* ZnSnBi₂ (space group I4̄2d): PET-OMat-S (machine-learned potential) second-order elastic constant C44 20.85 GPa, Poisson's ratio (Voigt–Reuss–Hill average) 0.316, isotropic aggregate VP 2.802 km/s, shear sound speed (polycrystalline) 1.453 km/s, elastic-constant Debye temperature TD 146.1 K
* B₄P₃Sb (space group Amm2): r2SCAN largest Sb–ligand distance in the first coordination shell 2.189 angstrom